Simulation summary

Calculations on hexagonal SnZr2 (P63/mmc, #194) with OFR2 (remark: doubtful) yield a N(E) within ~0.2 eV of E_F of 0.352 states/eV per atom.

Calculations on hexagonal Ga4NbZr (P6/mmm, #191) with DFT-PBEsol yield a N(E) within ~0.2 eV of E_F of 0.895 states/eV per atom.

Calculations on tetragonal Au2InSb (P4/mmm, #123) (under uniaxial strain of +1% in the [100] direction) with DFT-HSE06 yield a N(E) within ~0.2 eV of E_F of 0.328 states/eV per atom and a mean magnitude of the group velocity on the Fermi surface of 12.08 10⁵ m/s.

Calculations on rhombohedral In2AgNi2Co3 (R3m, #160) (lattice fixed to that of Pd3Ni2AgIn2) with optB88-vdW yield a N(E) within ~0.2 eV of E_F of 1.665 states/eV per atom, an electron spin polarization in an energy window around E_F of -73.08 % and a maximum spin magnetic moment on a single atom of 1.483 Bohr magnetons.

With PBEsol+SOC, we obtain for cubic InFeRuNb (F-43m, #216) a N(E) within ~0.2 eV of E_F of 0.280 states/eV per atom and a mean magnitude of the group velocity on the Fermi surface of 1.934 10⁵ m/s.

Calculations on orthorhombic Nb3P4 (Immm, #71) with OFR2 yield a N(E) within ~0.2 eV of E_F of 0.430 states/eV per atom.

With DFT-r2SCAN, we obtain for tetragonal V3NP (I4/mcm, #140) a N(E) within ~0.2 eV of E_F of 0.819 states/eV per atom.

With TM, we obtain for tetragonal AlAg4Sc5 (P4/mmm, #123) (+1.5% isotropic strain within the (100) plane) a N(E) within ~0.2 eV of E_F of 0.740 states/eV per atom.

With LDA+SOC, we obtain for cubic Cu3Mn (Pm-3m, #221) (remark: not the ground state) a N(E) within ~0.2 eV of E_F of 0.879 states/eV per atom, a maximum spin magnetic moment on a single atom of 3.437 Bohr magnetons and a max. abs. orbital moment on a single atom of 0.024 Bohr magnetons.

With DFT (LDA), we obtain for tetragonal CrMn (P4/nmm, #129) a N(E) within ~0.2 eV of E_F of 1.286 states/eV per atom and a mean magnitude of the group velocity on the Fermi surface of 2.478 10⁵ m/s.

With rMS-RPBEl, we obtain for hexagonal Mn3As (P6322, #182) (remark: not the ground state; doubtful: the cells may be in different spin or electronic states, so their differences needn't come from the stated change) a N(E) within ~0.2 eV of E_F of 0.757 states/eV per atom, an electron spin polarization in an energy window around E_F of 30.65 % and a maximum spin magnetic moment on a single atom of 2.028 Bohr magnetons.

With DFT-PBEsol, we obtain for trigonal Hg2MgSSe2 (P3m1, #156) (lattice fixed to that of MgCd2SSe2) a N(E) within ~0.2 eV of E_F of 0.399 states/eV per atom.

Calculations on TiAgGa (P63/mmc) (+1% biaxial strain in the (0001) plane) with DFT-PBEsol yield a N(E) within ~0.2 eV of E_F of 0.876 states/eV per atom and a ⟨σ_∥⟩ (tension positive) of 2.626 GPa.

Calculations on hcp Al with TPSS yield a N(E) within ~0.2 eV of E_F of 0.409 states/eV per atom, a mean magnitude of the group velocity on the Fermi surface of 14.92 10⁵ m/s and an energy per atom referenced to the Pm-3n structure of -50.83 meV per atom.

Calculations on rhombohedral In3Rh4Sc (R-3m, #166) ([1-100], [0001] shear strain component = +2.25%) with DFT-r2SCAN (remark: doubtful: the average over energy may be far from the value at the Fermi level itself, and can even change the other way) yield a N(E) within ~0.2 eV of E_F of 0.471 states/eV per atom.

Calculations on tetragonal GaPd2Fe (P4/mmm, #123) with DFT-r2SCAN yield a N(E) within ~0.2 eV of E_F of 0.746 states/eV per atom, a mean magnitude of the group velocity on the Fermi surface of 2.695 10⁵ m/s, an electron spin polarization in an energy window around E_F of -69.19 %, a maximum spin magnetic moment on a single atom of 3.216 Bohr magnetons and an orbital part of the moment on the most strongly magnetic element of 0.043 Bohr magnetons.